Simulation summary

| Formula | Space group | Method | Magnetization M [μ_B/atom] |
|---|---|---|---|
| Co3As2O6 | I-43m | r2SCAN+U | 0.0 |